When C3H6N8O (P21/c) is calculated with r2SCAN+D3(BJ), the shortest N–neighbor distance in the first coordination shell is 1.022 Å and the distance from nitrogen to the furthest atom in its first coordination sphere is 1.387 Å.
When C12Cl8N4S2 (C2/m, no. 12) is calculated with HSE06+D3, the shortest N–neighbor distance in the first coordination shell is 1.295 Å and the distance from nitrogen to the furthest atom in its first coordination sphere is 1.454 Å.
We ran HSE06+D3 on C7H8N4S (P2_1, no. 4) and found that its shortest N–neighbor distance in the first coordination shell is 1.024 Å and its distance from nitrogen to the furthest atom in its first coordination sphere is 1.447 Å.
When H2TeNF5 (P2_1, no. 4) is calculated with rev-vdW-DF2, the shortest N–neighbor distance in the first coordination shell is 1.031 Å and the distance from nitrogen to the furthest atom in its first coordination sphere is 1.032 Å.
We ran r²SCAN on Ti8C2N3 (C2/m, no. 12) and found that its shortest N–neighbor distance in the first coordination shell is 2.077 Å and its distance from nitrogen to the furthest atom in its first coordination sphere is 2.110 Å.
We ran HSE06+D3 on C2H12Ga2N2 (P2_1/c, no. 14) and found that its shortest N–neighbor distance in the first coordination shell is 1.019 Å and its distance from nitrogen to the furthest atom in its first coordination sphere is 1.019 Å.
We ran r²SCAN on ordered Ga0.5Al1.5NAs (Cm, no. 8) and found that its shortest N–neighbor distance in the first coordination shell is 1.975 Å and its distance from nitrogen to the furthest atom in its first coordination sphere is 2.056 Å.
When C3Cl3N3 (C2/c) is calculated with HSE06+D3, the shortest N–neighbor distance in the first coordination shell is 1.324 Å and the distance from nitrogen to the furthest atom in its first coordination sphere is 1.326 Å.
We ran r2SCAN+D3(BJ) on C8H6BrN3O2 (P-1, no. 2) (remark: doubtful: two programs disagree under rVV10) and found that its shortest N–neighbor distance in the first coordination shell is 1.042 Å.
We ran r2SCAN+D3(BJ) on C22H14N2 (P2_1/c, no. 14) and found that its shortest N–neighbor distance in the first coordination shell is 1.010 Å and its distance from nitrogen to the furthest atom in its first coordination sphere is 1.010 Å.
We ran r²SCAN on Ba4Zn2PNAs2 (Pm) and found that its shortest N–neighbor distance in the first coordination shell is 1.917 Å and its distance from nitrogen to the furthest atom in its first coordination sphere is 1.917 Å.
When HfZr2VN4 (Cm) is calculated with GGA-PBEsol, the shortest N–neighbor distance in the first coordination shell is 2.121 Å and the distance from nitrogen to the furthest atom in its first coordination sphere is 2.294 Å.